Simulation summary

Q: What does r2SCAN+rVV10 give for a surface Ru atom (bonded to 9 Ru, and to C of the adsorbate; level with the adsorbate-free surface's top heavy atom; one of 4 alike) beside reacted Pt(MeCp)Me3 (split into C2H6Pt (on Ru), C6H7 (on Ru) and CH3 (on Ru)) on clean Ru(0001) (coverage 0.99 per nm²) (remark: other products may be lower)?
A: The length of the shortest ruthenium–ruthenium bond is 2.54 angstrom, the maximum bond distance r_max(Ru–Ru) is 2.75 angstrom and the Ru(surface)-C(adsorbate) bond distance is 2.34 angstrom.